First-principles data

With RPBE//rev-vdW-DF2, we obtain for an adlayer of CH3C on Al-terminated Al3Ta(110) (1.4 nm² cell) (remark: not checked against measurements; the surface itself rearranges) a mean formation energy per adsorbate (7.2 per nm², against CH4(g) and H2(g)) of 3.14 eV and a mean formation energy per adsorbate (12.9 per nm², against CH4(g) and H2(g)) of 4.29 eV.